Calculated properties

Cu(100), with half a layer of Cl in fourfold hollows (c(2×2)) versus amorphous SiO2 with 4.1 OH per nm², initial uptake of Mo(CO)6 with no inhibitor, precursor at 10 Pa
functional: transition-state theory on rev-vdW-DF2//r²SCAN+rVV10 (no better than guessing on published processes)
remark: this method missed its lab check on sticking probabilities; first steps on ideal surfaces, not a film's selectivity; one patch of a glass that a learned potential made; the slab has a lower form; this approach missed its lab check on selectivity; uptake on Cl-covered Cu may be too high
lg(uptake rate on Cl-covered Cu / uptake rate on SiO$_{2}$) at 150 °C: -6.3
lg(uptake rate on Cl-covered Cu / uptake rate on SiO$_{2}$) at 250 °C: -4.9
lg(uptake rate on Cl-covered Cu / uptake rate on SiO$_{2}$) at 350 °C: -3.9